We ran DD-PBE0 on HSE06 geometries on Cr on Si's site in beta-Si3N4 [P63/m] (charge -2, spin 2, about Cs symmetry, nucleus: Si with 4 N at 1.64 to 1.76 Å, 2.93 Å from the atom with the most spin, mean of 2 alike) (remark: the isotropic part lacks core polarization) and found that its ²⁹Si a_iso is -6.16 MHz and its axial component b of the ²⁹Si hyperfine tensor (A∥ = a + 2b) is -0.49 MHz.
We ran ωB97M-V//ωB97X-D3(BJ) on gaseous AlHF2 (name: difluorohydridoaluminium) and found that its ionisation energy (vertical) is 13.24 eV and its IP_ad is 11.96 eV.
When a Ga atom (neighbours O at 1.93, 1.94, 2.00 and 2.05 Å; H at 1.65 Å; nearest metal Ga at 2.96 Å; 1.65 Å from the defect) at an O vacancy holding one H (charge +1; as H on metal; the missing O was bonded to 3 Ga; nearest metals Ga at 1.7 Å, Ga at 1.8 Å, Ga at 2.4 Å, Ga at 3.0 Å and Ga at 3.1 Å) in Ga2O3 in the amorphous state is calculated with HSE06 on r2SCAN geometries (remark: such values missed their lab check; a learned potential made the glass; includes a lasting rearrangement of the glass), the C_Q(⁷¹Ga) is 27.9 MHz and the asymmetry parameter η of the electric field gradient tensor is 0.39.
We ran harmonic transition-state theory on RPBE//rev-vdW-DF2 on the surface step IrCl(CO)3* + AlCl2* → Ir(CO)3* + AlCl3* on the Al/Ir-terminated (110) face of IrAl (remark: only an estimate, as no saddle converged) and found that its log₁₀(k1/s⁻¹), forward step, per site with θ = 1 for each adsorbed reactant, T = 200 °C is 13.0, its log₁₀(k1/s⁻¹), forward step, per site with θ = 1 for each adsorbed reactant, T = 300 °C is 13.1, its log₁₀(k1/s⁻¹), forward step, per site with θ = 1 for each adsorbed reactant, T = 400 °C is 13.1 and its log10(k_rev/s⁻¹) at 300 °C, per site at unit coverages is 6.0.
We ran optB88-vdW//rev-vdW-DF2 on the reaction Mo(EtCp)* → Mo(cyclo[C(CH2CH2)CHCHCHCH])* + H* on Mo(110) (remark: the same calculation in rev-vdW-DF2 missed its lab check) and found that its transition-state energy relative to the adsorbed reactant is 0.76 eV.
When the elementary step CH3CHC(O)CHCHCHC* + O* → CH2CHC(O)CHCHCHC* + OH* on Rh(111) is calculated with RPBE//rev-vdW-DF2 (remark: not checked against measurements), the ΔE_rxn (species adsorbed separately) is 0.37 eV.
When a free-standing 0.57 nm thick (110) film of copper dialuminide [I4/mcm, No. 140] (ordered fluorine adsorption at 4.9 atoms/nm² on the upper face of a slab of 5 atomic planes, each side ending in Al initially 1.35 Å from the Al plane beneath, conduction along [1-1-1] at 300 K) is calculated with DFT (r2SCAN) (remark: not checked against measurements), the ballistic conductance divided by width (Gb/W) is 4.65 G₀/nm, the ballistic Landauer conductance per cross-sectional area G/A is 0.637 ×10¹⁵ S/m², the ballistic conductance per unit area relative to bulk is 0.667, the σ/σ_bulk (same constant τ) is 0.412 and the ballistic conductance normalised by that of the bare film for the same transport direction is 0.601.
When Er on Ga's site in ZnInGaO4 [R3m] (with the pure elements as reservoirs) is calculated with hybrid DFT (HSE06) (remark: the guest's 4f shell is frozen; not checked against measurements), the formation energy for EF in the middle of the band gap is -3.02 eV, the q minimizing the formation energy E_f(q) at EF = Eg/2 above the VBM is 0.00 e and the ΔEf(q = 0) with the Fermi energy at the VBM is -3.02 eV.
When a 4-atom W cluster on bare CoSi2(111), ending in a Si-Co-Si trilayer (lowest form found, unreacted with the surface) is calculated with r2SCAN+rVV10 (remark: this method missed its lab check; rests on an intact structure that is metastable against reacting with the surface; the flat form isn't level), the cluster binding energy per atom vs. separated adatoms on the surface (positive = bound) is -0.73 eV, the energy required to detach a single atom from the cluster onto the bare surface as an isolated adatom is -0.11 eV, the formation energy per metal atom (reference: bulk metal) is 1.35 eV, the binding energy per atom relative to free atoms (positive = bound) is 7.00 eV and the fragmentation energy into adsorbed clusters of 2 and 2 atoms is 1.77 eV.
We ran ωB97M-V//ωB97X-D3(BJ) on the gas-phase dissociative ionization e⁻ + CoHF2 → CoF2 + H⁺ + 2 e⁻ (remark: not checked against measurements) and found that its thermodynamic energy threshold E_thr at 0 K is 14.64 eV.
We ran PBE0-D3(BJ)/SMD//B3LYP-D4 with no outer waters on the formation of [In(C8H5O4)(OH)(H2O)4]⁺ and H2O from [In(H2O)6]³⁺ and C8H4O4²⁻ in aqueous solution (ligand, in any protonation state: phthalate) (remark: the same calculation in ωB97M-V/SMD missed its lab check; the method's mean absolute error on like measurements is 8.8 log units) and found that its binding constant expressed as log10 K at 25 °C is 17.0.
When an O atom (bonded to 1 In, 1 Ga and 1 Zn; 3.85 Å from the defect) at interstitial H (charge +1; as a hydroxyl; nearest metals Ga at 2.4 Å, Zn at 2.7 Å, Zn at 2.8 Å, Zn at 2.9 Å and Ga at 3.0 Å) in amorphous indium gallium zinc oxide with an atomic ratio of In:Ga:Zn = 3:1:1 is calculated with DFT (r2SCAN) (remark: not checked against measurements; a learned potential made the glass; without the cell's charged background, about 0.2 eV higher per unit of positive charge; with the core hole its sign may differ), the initial-state O 1s core-level binding energy shift relative to the O average in the defect-free film is -0.22 eV and the O 1s binding energy shift in the initial-state approximation, relative to the same atom without the defect is 0.08 eV.
When one adsorbed Cu atom at a B-type step (triangular microfacet) of Cu(111) with an alternating Cu–Ge step edge is calculated with r2SCAN+rVV10 (remark: the added element's arrangement is assumed), the adsorption energy difference between the foot of the step and the terrace (step minus terrace, negative if the step is favored) is -0.585 eV.
When the gas-phase dissociative ionization e⁻ + cod → C8H11⁺ (SMILES [CH]1/C=C\CC/C=C\C1) + H + 2 e⁻ (parent molecule: 1,5-cyclooctadiene) is calculated with B2GP-PLYP-D3(BJ)//ωB97X-D3(BJ) (remark: this method's mean absolute error is over its lab check's limit), the thermodynamic energy threshold E_thr at 0 K is 10.27 eV.
We ran HSE06 (partly with r2SCAN force constants) + T-matrix and Boltzmann transport on substitutional Ca on the Si site in zinc-blende Ge0.5Si0.5 (1×10²⁰ cm⁻³ of off-center calcium in the -2 charge state, ordered host model, no scattering by free electrons or holes, within the RTA at 300 K) (remark: the same calculation in r2SCAN missed its lab check on dopants that give free carriers; from a small supercell, whose images affect the defect strongly; the real, disordered material conducts heat much less well) and found that its frequency up to which the spectral thermal conductivity integrates to 50% of κ_lat is 1.2 THz and its phonon mean free path at 50% cumulative thermal conductivity is 970 nm.
We ran transition-state theory on rev-vdW-DF2//r2SCAN+rVV10 on the reaction SiH3CH3(g) → SiH3* + CH3* (dissociative adsorption) at two bonded surface atoms (bare Ge and bare Ge) on otherwise H-passivated Ge(110) surface (1.36 nm² simulation cell) (remark: r2SCAN+rVV10 missed its lab check on barriers) and found that its decadic logarithm of the rate per available site in 1/s, from the gas phase over the barrier, at 1 Torr and 300 °C is -10.9, its decadic logarithm of the rate per available site in 1/s, from the gas phase over the barrier, at 1 Torr and 400 °C is -9.1, its decadic logarithm of the rate per available site in 1/s, from the gas phase over the barrier, at 1 Torr and 500 °C is -7.7, its log k (base 10, s⁻¹) referenced to the adsorbed state, T = 300 °C is -3.3, its log k (base 10, s⁻¹) referenced to the adsorbed state, T = 400 °C is -1.0 and its log k (base 10, s⁻¹) referenced to the adsorbed state, T = 500 °C is 0.6.
When HfO2:C (Pca2₁, C on 3.12% of cation sites) (fully relaxed (zero stress), one Hf31CO64 SQS realization, single ferroelectric domain, Voigt axes 1 ∥ long lattice vector and 3 ∥ P counted from fluorite) is calculated with hybrid DFT (HSE06) (remark: not checked against measurements), the elastic constant C44 is 90 GPa, the elastic constant C55 is 83 GPa and the elastic constant C66 is 122 GPa.
When an O atom (neighbours Zn at 1.95 Å (which has 4 O), In at 2.09 Å (5 O), In at 2.15 Å (6 O), Zn at 2.31 Å (5 O)) in amorphous indium gallium zinc oxide with an atomic ratio of In:Ga:Zn = 1:1:4 (quenched structure 1, no defects, broadening of 1 eV, energy axis shifted so the ZnO peak matches experiment) is calculated with r2SCAN with half a core hole (remark: not checked against measurements; a learned potential made the glass), the O K-edge absorption cross section at the 1st of 4 peaks is 1.03 Mb, the X-ray absorption cross-section σ at the 2nd of 4 O K-edge peaks is 1.17 Mb, the σ_peak (O K-edge XAS, peak 3 of 4) is 0.44 Mb and the absolute height of the 4th of 4 oxygen K-edge XAS peaks is 0.44 Mb.
We ran HSE06+rVV10 on r2SCAN+rVV10 geometries on isolated Fe atom on substrate-free 1H-MoS2 single layer with a through-thickness S divacancy, one S atom missing from each face at the same lateral site (remark: the same calculation in r2SCAN+rVV10 missed its lab check) and found that its binding energy at the most stable site, relative to the free atom (positive = bound) is 3.22 eV, its transition-state energy for penetration relative to the free atom is 0.12 eV, its lowest-energy-site energy with respect to an adatom on the pristine monolayer is -2.19 eV and its ETS for penetration vs. adatom on the pristine sheet is 1.16 eV.
We ran CCSD(T)//ωB97X-D3(BJ) on SiF3⁺ formation from gas-phase SiF3I (e⁻ + SiF3I → SiF3⁺ + I + 2e⁻) (remark: not checked against measurements) and found that its thermodynamic energy threshold E_thr at 0 K is 12.44 eV.
We ran r2SCAN + T-matrix and Boltzmann transport on substitutional La on the Ga site in gallium nitride (charge state 0, orientational average) (remark: this method missed its lab check) and found that its defect concentration nd that lowers κL by 10% at 300 K is 2.4e+18 per cm³ and its defect concentration nd that lowers κL by 50% at 300 K is 5e+19 per cm³.
We ran r2SCAN+rVV10 on the ligand transfer F* + HCl → Cl* + HF, which hands Cl to a top Mg atom (originally bonded to 5 F) on MgF2(110) slab (in-plane supercell area: 1.58 nm2) (remark: this method missed its lab check on barriers; no saddle was found; the ligand ends on another atom) and found that its intrinsic activation energy (relative to the adsorbed reactant) is 1.25 eV.
When a substitutional Li atom in iridium [Fm-3m, No. 225] is calculated with PBEsol + defect scattering theory (remark: spin-orbit coupling would change it), the specific residual resistivity (dilute limit) is 3.99 μΩ cm per at.%.
When the step along [3-31] on the (110) surface of molybdenum disilicide (C11b structure, unreconstructed, one layer high, from the vicinal (5 4 -3) surface with terraces 10.2 Å wide, mean over the Si atoms with 6 neighbours within 3.13 Å) is calculated with DFT-PBEsol, the displacement Δz from the ideal bulk site along the outward normal of the vicinal surface is -0.09 Å and the average bond length change relative to bulk is -1.1 %.
When an O-site vacancy in hafnium oxide [Pca2_1, No. 29] (oxygen site having 4 hafnium neighbours, mean distance 2.18 Å, excess of spin-up over spin-down worth 1 μB at charge +1 and 0 μB at charge 0, charge +1 relaxed to a metastable form) is calculated with DFT (r2SCAN) (remark: such values missed their lab check), the photoluminescence linewidth at 0 K for recombination of a conduction-band electron with the defect in charge state +1 is 0.46 eV and the emission FWHM at 0 K for hole capture in charge state 0 is 0.47 eV.
When the transition state of the gas-phase ligand metathesis of CrO2Cl2 with BH3 yielding CrH(O)2Cl and BH2Cl (spin multiplicity 1, reaction step 1/2) is calculated with ωB97X-D3(BJ), the d(B–Cl) for the bond formed by the reaction is 2.19 Å and the MBO(B–Cl) for the bond formed during the reaction is 0.41.
When gaseous N2H2⁺ (doublet, cation of: diazene) is calculated with ωB97X-D3(BJ), the charge on each NH unit by Hirshfeld partitioning is 0.50 e and the Hirshfeld spin population per NH group is 0.50.
When wurtzite AlN with Zn on 16.7% of the cation sites and Ti on 16.7% of the cation sites (stress-free, one quasi-random Al32Zn8Ti8N48 cell, lowest unconstrained path found for polarization reversal in 48 formula units) is calculated with r2SCAN+rVV10 (remark: not checked against measurements), the polarization reversal barrier is 86.8 meV per formula unit.
When a free-standing (100) film of 5 cation layers cut from antipolar orthorhombic (Pbca) ZrO2 (indexed on a 10.1 × 5.3 × 5.1 Å cell, bare) is calculated with r2SCAN+rVV10 (remark: not checked against measurements; it may have no barrier to the lower form; only metastable), the surface energy σ (mean of both faces) is 2.20 J/m2, the energy above the bulk monoclinic (P21/c) polymorph is 755.3 meV per cation, the excess energy over the most stable geometry identified for the same slab is 5 meV per cation and the abs(E_vac(top face) − E_vac(bottom face)) is 0.06 eV.
We ran r2SCAN+rVV10 on Y-substituted wurtzite GaN (16.7% cation-site substitution) ((0001) film, 0% epitaxial strain, one Ga40Y8N48 SQS supercell) and found that its volume/cation is 24.51 Å^3, its axial ratio c/a is 1.597, its average internal parameter u is 0.3821 and its average in-plane stress (positive = tensile, negative = compressive) is 0.0 GPa.
We ran transition-state theory on rev-vdW-DF2//r2SCAN+rVV10 (no better than guessing on published processes) on the initial uptake of MoO2Cl2 with no inhibitor on bare Mo(110) versus amorphous InGaZnO4 with 6.9 OH per nm² (precursor at 10 Pa) (remark: this method missed its lab check on sticking probabilities; first steps on ideal surfaces, not a film's selectivity; one patch of a glass that a learned potential made; the slab has a lower form; this approach missed its lab check on selectivity; uptake on InGaZnO4 may be too high; uptake on Mo(110) may be too high) and found that its log10[uptake rate on Mo(110) / uptake rate on InGaZnO4] at 250 °C is 0.2.
We ran DFT-PBEsol on the band of the Si-Cl stretch of Cl bonded to Si (mixed with the motion of the slab's own bonds; 2 modes per cell) at the reacting site after the step SiH2Cl2(g) → SiH2Cl* + Cl* (at two bonded surface atoms (bare Si and bare Si)) on otherwise hydrogen-terminated Si(110) surface (slab model with a cell area of 1.3 nm²) (remark: the product may have lower forms) and found that its average length of the stretching bonds is 2.075 Å.